r2SCAN+U predicts that Hf3V4O16 in P-1 has a 4-phonon to total scattering rate ratio τ_4ph⁻¹/τ_tot⁻¹ for heat-carrying modes (phonon BTE, r2SCAN+U, 300 K) of 4.3 %.

r2SCAN+U predicts that Mg13Ni10O24 in P-1 (temperature: 300) has a 4-phonon to total scattering rate ratio τ_4ph⁻¹/τ_tot⁻¹ for heat-carrying modes (phonon BTE, r2SCAN+U, 300 K) of 3.1 % and a r2SCAN+U BTE phonon MFP at 50% thermal conductivity accumulation at 300 K of 229.1 nm.

r2SCAN+U predicts that CsRbNi2Cr3O12 in P213 (temperature: 300) has a 4-phonon to total scattering rate ratio τ_4ph⁻¹/τ_tot⁻¹ for heat-carrying modes (phonon BTE, r2SCAN+U, 300 K) of 22.2 % and a r2SCAN+U BTE phonon MFP at 50% thermal conductivity accumulation at 300 K of 29.1 nm.

r2SCAN+U predicts that RbTlCr2V6O16 in P1 (temperature: 300) has a 4-phonon to total scattering rate ratio τ_4ph⁻¹/τ_tot⁻¹ for heat-carrying modes (phonon BTE, r2SCAN+U, 300 K) of 7.9 % and a r2SCAN+U BTE phonon MFP at 50% thermal conductivity accumulation at 300 K of 4.4 nm.

r2SCAN+U gives NiGe(BO3)2 in R-3 (temperature: 300) a 4-phonon to total scattering rate ratio τ_4ph⁻¹/τ_tot⁻¹ for heat-carrying modes (phonon BTE, r2SCAN+U, 300 K) of 2.9 %, a r2SCAN+U BTE phonon MFP at 50% thermal conductivity accumulation at 300 K of 56.1 nm and a Δκ_lat/κ_lat on full isotopic enrichment of every element (r2SCAN+U, 300 K) of 3.6 %.

r2SCAN+U+rVV10 predicts that AlMoF6 in R32 has a 4-phonon to total scattering rate ratio τ_4ph⁻¹/τ_tot⁻¹ for heat-carrying modes (phonon BTE, r2SCAN+U, 300 K) of 8.2 % and a r2SCAN+U BTE phonon MFP at 50% thermal conductivity accumulation at 300 K of 35.7 nm.

r2SCAN+U gives Mg4NiO5 in R-3m (temperature: 300) a 4-phonon to total scattering rate ratio τ_4ph⁻¹/τ_tot⁻¹ for heat-carrying modes (phonon BTE, r2SCAN+U, 300 K) of 7.3 %, a r2SCAN+U BTE phonon MFP at 50% thermal conductivity accumulation at 300 K of 22.4 nm and a Δκ_lat/κ_lat on full isotopic enrichment of every element (r2SCAN+U, 300 K) of 8.1 %.

r2SCAN+U predicts that MgNiO2 in P4/mmm (temperature: 300) has a 4-phonon to total scattering rate ratio τ_4ph⁻¹/τ_tot⁻¹ for heat-carrying modes (phonon BTE, r2SCAN+U, 300 K) of 7.1 % and a r2SCAN+U BTE phonon MFP at 50% thermal conductivity accumulation at 300 K of 288.3 nm.

r2SCAN+U+rVV10 gives Ni2TiO4 in Fd-3m (temperature: 300) a 4-phonon to total scattering rate ratio τ_4ph⁻¹/τ_tot⁻¹ for heat-carrying modes (phonon BTE, r2SCAN+U, 300 K) of 3.7 % and a r2SCAN+U BTE phonon MFP at 50% thermal conductivity accumulation at 300 K of 139.6 nm.

r2SCAN+U predicts that MgMnAl2O6 in R3 (temperature: 300) has a 4-phonon to total scattering rate ratio τ_4ph⁻¹/τ_tot⁻¹ for heat-carrying modes (phonon BTE, r2SCAN+U, 300 K) of 2.0 % and a r2SCAN+U BTE phonon MFP at 50% thermal conductivity accumulation at 300 K of 61.1 nm.

r2SCAN+U predicts that MgNiPt2O6 in R3 (temperature: 300) has a 4-phonon to total scattering rate ratio τ_4ph⁻¹/τ_tot⁻¹ for heat-carrying modes (phonon BTE, r2SCAN+U, 300 K) of 3.8 % and a r2SCAN+U BTE phonon MFP at 50% thermal conductivity accumulation at 300 K of 100.8 nm.

r2SCAN+U gives ZnNi3O4 in Pm-3m (temperature: 300) a 4-phonon to total scattering rate ratio τ_4ph⁻¹/τ_tot⁻¹ for heat-carrying modes (phonon BTE, r2SCAN+U, 300 K) of 7.6 %, a r2SCAN+U BTE phonon MFP at 50% thermal conductivity accumulation at 300 K of 268.6 nm and a Δκ_lat/κ_lat on full isotopic enrichment of every element (r2SCAN+U, 300 K) of 2.4 %.